DFT results

Task: estimate the DFT-LDA result for W2AlInO8 [Cm] (remark: doubtful: it includes the strain energy of another functional's geometry).
Answer: ΔH_mix relative to WAlO₄ (C2/m) and WInO₄ (C2/m) 15.60 meV per atom